Computed values

Q: What does phonons at Γ and the response to a field (r2SCAN) give for ordered AgIn₀.₅Ga₀.₅TeSe (Pc)?
A: The low-frequency dielectric constant used as input to AMSET is 11.1 and the effective polar optical phonon energy is 21 meV.

Task: estimate the phonons at Γ and the response to a field (r2SCAN+rVV10) result for FeInGa₂ (P2₁/c) (temperature: 300, bands: hse06, carriers: holes, doping: 19).
Answer: low-frequency dielectric constant used as input to AMSET 40.0 and effective polar optical phonon energy 33 meV

Task: estimate the phonons at Γ and the response to a field (r2SCAN) result for Ag2ZnGeS4 (I-42m) (temperature: 900, bands: hse06, carriers: holes, doping: 19).
Answer: low-frequency dielectric constant used as input to AMSET 9.4 and effective polar optical phonon energy 33 meV

Task: estimate the phonons at Γ and the response to a field (r2SCAN+U) result for CdI2-type NiO₂ (temperature: 600, bands: hse06, carriers: electrons, doping: 19).
Answer: low-frequency dielectric constant used as input to AMSET 11.7 and effective polar optical phonon energy 86 meV

Q: What does phonons at Γ and the response to a field (r2SCAN) give for full-Heusler Fe2TiGe (Fm-3m) (temperature: 300, bands: hse06, carriers: electrons, doping: 19)?
A: The low-frequency dielectric constant used as input to AMSET is 52.9 and the effective polar optical phonon energy is 47 meV.

Task: estimate the phonons at Γ and the response to a field (r2SCAN) result for CsGaP₂ (Cmme).
Answer: low-frequency dielectric constant used as input to AMSET 10.5 and effective polar optical phonon energy 16 meV

Q: What does phonons at Γ and the response to a field (r2SCAN+rVV10) give for Te2Se (C2) (temperature: 900, bands: hse06, carriers: electrons, doping: 19)?
A: The low-frequency dielectric constant used as input to AMSET is 31.1 and the effective polar optical phonon energy is 15 meV.

Task: estimate the phonons at Γ and the response to a field (r2SCAN) result for AgBeAuSiTe₄ (I4̄) (temperature: 600, bands: hse06, carriers: electrons, doping: 19).
Answer: low-frequency dielectric constant used as input to AMSET 13.6 and effective polar optical phonon energy 12 meV

Task: estimate the phonons at Γ and the response to a field (r2SCAN) result for LaPtSb (F4̄3m) (temperature: 900, bands: hse06, carriers: holes, doping: 19).
Answer: low-frequency dielectric constant used as input to AMSET 21.2 and effective polar optical phonon energy 15 meV

Task: estimate the phonons at Γ and the response to a field (r2SCAN) result for Ir2HgZnIn4 (P42/m) (temperature: 600, bands: hse06, carriers: holes, doping: 19).
Answer: low-frequency dielectric constant used as input to AMSET 30.0 and effective polar optical phonon energy 18 meV

Task: estimate the phonons at Γ and the response to a field (r2SCAN+rVV10) result for ordered GeSe₀.₅S₀.₅ (R3m) (temperature: 600, bands: hse06, carriers: holes, doping: 19).
Answer: low-frequency dielectric constant used as input to AMSET 23.6 and effective polar optical phonon energy 33 meV

Task: estimate the phonons at Γ and the response to a field (r2SCAN) result for LaAsS (Pnma) (temperature: 900, bands: hse06, carriers: electrons, doping: 19).
Answer: low-frequency dielectric constant used as input to AMSET 19.1 and effective polar optical phonon energy 27 meV